Compound & System & Functional & Remark & Zn 1s XPS binding energy shift (initial-state approximation) referenced to the mean of all Zn sites in the defect-free film [eV] & Initial-state Zn 1s core-level binding energy shift relative to the same atom in the defect-free structure [eV] \\
\hline
reduced-density amorphous InGaZnO$_{4}$ (ρ = 5.53 g cm⁻³) & Zn atom (bonded to 4 O; to 3 O without the defect; 2.94 Å from the defect) at interstitial H (charge -1; as H on metal; nearest metals In at 1.8 Å, In at 2.1 Å, Zn at 2.9 Å, In at 3.4 Å and In at 3.5 Å) & r²SCAN & not checked against measurements; a learned potential made the glass; usually not the lowest form at this charge; without the cell's charged background, about 0.2 eV higher per unit of positive charge; with the core hole its sign may differ & 0.17 & -0.19 \\